First-principles data

We ran DFT (LDA) on cadmium(II) iodide (CdI$_{2}$) [R$\bar{3}$m, #166] and found that its frequency of the highest optical mode at Γ in the computed cell is 142.5 1/cm. When silver chromium dioxide (AgCrO$_{2}$) [Cmcm, #63] is calculated with DFT-PBEsol, the frequency of the highest optical mode at Γ in the computed cell is 635.1 1/cm and the highest spin magnetic moment among all atomic sites is 2.374 μ_B. When CsBaBr$_{3}$ [R$\bar{3}$c, #167] (on the lattice of CsPbBr3) is calculated with DFT-PBEsol, the frequency of the highest optical mode at Γ in the computed cell is 176.6 1/cm. We ran DFT (r2SCAN) on KRbNa2ZrS3Se [Cm] and found that its frequency of the highest optical mode at Γ in the computed cell is 383.3 1/cm. When TaNbWMn [Imm2] is calculated with MACE-MPA-0 (machine-learned potential), the frequency of the highest optical mode at Γ in the computed cell is 218.8 1/cm. We ran DFT (r2SCAN) on Cs$_{2}$RbKI$_{4}$ [Cmmm, #65] and found that its frequency of the highest optical mode at Γ in the computed cell is 87.88 1/cm and its E$_{mix}$ (ref. Rb$_{3}$KI$_{4}$ and Cs$_{3}$KI$_{4}$, both Cmmm) is 11.62 meV per atom. We ran MACE-MPA-0 (machine-learned potential) on Hf$_{2}$Pt$_{2}$ZnHg [P$\bar{1}$, #2] and found that its frequency of the highest optical mode at Γ in the computed cell is 201.4 1/cm. We ran optPBE-vdW on MgHgSiGeAs4 [I-4] and found that its frequency of the highest optical mode at Γ in the computed cell is 355.4 1/cm and its E$_{mix}$ (ref. MgHgSi$_{2}$As$_{4}$ and MgHgGe$_{2}$As$_{4}$, both I$\bar{4}$) is -0.671 meV per atom. When KNa3SiCN4 [Cm] is calculated with DFT (r2SCAN), the frequency of the highest optical mode at Γ in the computed cell is 1986 1/cm. When Sr$_{4}$O$_{3}$ [P$\bar{4}$3m, #215] is calculated with vdW-DF-C09, the frequency of the highest optical mode at Γ in the computed cell is 373.6 1/cm. When monoclinic SrZrAsPO8 [Cm] is calculated with DFT (r2SCAN), the frequency of the highest optical mode at Γ in the computed cell is 1162 1/cm. We ran PET-MAD-S 1.6+D3(BJ) (machine-learned potential) on Ca2ZnHgAs2 [Cm] and found that its frequency of the highest optical mode at Γ in the computed cell is 219.2 1/cm and its E$_{mix}$ (ref. CaZnAs and CaHgAs, both C2/m) is -29.48 meV per atom. We ran DFT-PBEsol on Cs$_{4}$Br$_{3}$I [Cmmm, #65] and found that its frequency of the highest optical mode at Γ in the computed cell is 79.51 1/cm. When NaGaTe2 [I-42d] is calculated with SOGGA (remark: doubtful: it relaxed to a cell whose proportions differ from the given one's by over 8%), the frequency of the highest optical mode at Γ in the computed cell is 218.8 1/cm. When WMn$_{2}$Ga [P4/mmm, #123] is calculated with MACE-MPA-0 (machine-learned potential), the frequency of the highest optical mode at Γ in the computed cell is 230.8 1/cm. When CsAg2Cl2I [P21/m] is calculated with DFT (r2SCAN), the frequency of the highest optical mode at Γ in the computed cell is 216.1 1/cm. When K$_{3}$NaC$_{4}$N$_{4}$ [Fmm2, #42] is calculated with DFT-PBEsol, the frequency of the highest optical mode at Γ in the computed cell is 2107 1/cm. When LaSnSiSb [Pmmm, #47] is calculated with hybrid DFT (HSE06), the frequency of the highest optical mode at Γ in the computed cell is 197.2 1/cm. When Fe$_{2}$Ni [C2/m, #12] is calculated with SevenNet-l3i5 (machine-learned potential), the frequency of the highest optical mode at Γ in the computed cell is 257.4 1/cm. When Na2LaBiS4 [P2/m] is calculated with DFT (r2SCAN), the frequency of the highest optical mode at Γ in the computed cell is 264.5 1/cm. We ran hybrid DFT (HSE06) on Rh$_{4}$As$_{4}$Se$_{3}$S [R3, #146] and found that its frequency of the highest optical mode at Γ in the computed cell is 366.3 1/cm and its E$_{mix}$ (ref. RhAsS and RhAsSe, both P213) is 9.231 meV per atom. When Na$_{3}$Ir$_{3}$Se$_{5}$S [Cm, #8] is calculated with hybrid DFT (HSE06), the frequency of the highest optical mode at Γ in the computed cell is 313.2 1/cm and the E$_{mix}$ (ref. NaIrS$_{2}$ and NaIrSe$_{2}$, both R$\bar{3}$m) is 6.175 meV per atom. When Ta$_{5}$W [P$\bar{1}$, #2] is calculated with EAM (force field), the frequency of the highest optical mode at Γ in the computed cell is 177.3 1/cm. When ZrCo2In [Immm] is calculated with PET-OMat-S (machine-learned potential), the frequency of the highest optical mode at Γ in the computed cell is 217.7 1/cm.